Computed values

formula	space group	case	theory	remark	formation enthalpy [eV atom⁻¹]
monoclinic NiPdSi$_2$	P2$_1$/m	-	SevenNet-0 (machine-learned potential)	-	-0.53
monoclinic ordered Hf$_{1.5}$Ti$_{0.5}$N	Cc	-	PBE	-	-1.24
trigonal Al$_4$TeSe$_2$S	P3m1	-	PBE+D3	-	-0.67
Ta2W3Mo	Cmm2	-	RPBE	doubtful: it includes the strain energy of another functional's geometry	-0.01
hexagonal Sc$_6$BiSb	P$\bar{6}$m2	-	rSCAN	doubtful: it includes the strain energy of another functional's geometry	-0.47
monoclinic TiSnS$_4$	Cm	-	r2SCAN+D3(BJ)	-	-1.00
tetragonal GeBiGaSe$_4$	I$\bar{4}$m2	-	PBEsol	-	-0.21
NaTaN2	R-3m	-	PBE	-	-0.99
monoclinic YSc$_2$N$_3$	C2/m	-	rev-vdW-DF2	doubtful: it includes the strain energy of another functional's geometry	-2.02
orthorhombic Ti$_3$VO$_6$	Cmmm	-	PBE+U	-	-3.00
Al2AsSb	R3m	-	LDA	-	-0.31
monoclinic Li$_4$Mn$_3$GaO$_8$	C2	-	PBE+U	-	-2.16
rhombohedral CuAsF$_4$	R$\bar{3}$m	-	PBE	-	-1.44
monoclinic Al$_2$BiBr	Cm	-	MACE-MPA-0 (machine-learned potential)	doubtful: it includes the strain energy of another functional's geometry	-0.14
monoclinic ScAlO$_3$	Cm	-	PBE	doubtful: it includes the strain energy of another functional's geometry	-3.10
hexagonal ordered W$_{0.5}$Mo$_{0.5}$N	P6$_3$/mmc	-	PET-OMat-S (machine-learned potential)	-	-0.44
rhombohedral ordered Cd$_{0.25}$Zn$_{0.75}$O	R3m	-	optB88-vdW	doubtful: it includes the strain energy of another functional's geometry	-1.56
SnHgSeTe	-	free-standing 2D crystal	PET-OMat-S (machine-learned potential)	doubtful: it includes the strain energy of another functional's geometry	-0.16
orthorhombic Ca$_4$Ni$_6$MoO$_{16}$	Fmm2	-	PBE+U	-	-1.75
monoclinic SnGeSi$_{10}$	Cm	-	PBEsol	-	0.06
V4Pd2AlBi	Cm	-	PET-OMat-S (machine-learned potential)	-	0.00
tetragonal TlReS$_4$	I4$_1$/amd	-	PBEsol	doubtful: it includes the strain energy of another functional's geometry	-0.14
HfSSe	C2/m	-	rev-vdW-DF2	-	-1.61
trigonal WReS$_3$Se	P3m1	-	r2SCAN+rVV10	-	-0.61
monoclinic NiP$_2$SnSe$_6$	C2	-	vdW-DF-C09	-	-0.13
hexagonal ordered Ge$_{1.5}$Si$_{1.5}$N$_4$	P$\bar{6}$	-	PET-OMAD-S+D3(BJ) (machine-learned potential)	-	-0.79
tetragonal Ba$_3$Sc$_2$O$_6$	I4/mmm	-	MACE-MPA-0 (machine-learned potential)	-	-3.17
cubic PtBi	Pm$\bar{3}$m	-	optB88-vdW	-	0.14
LaBiV2O7	Imma	-	PBE+U	-	-2.64
monoclinic MnI$_3$O$_9$	P2$_1$	-	PBE+U	-	-1.03
trigonal NbReS$_3$Te	P3m1	-	LDA	-	-0.75
GeSnSeTe	R3m	-	PET-OMat-S (machine-learned potential)	-	-0.26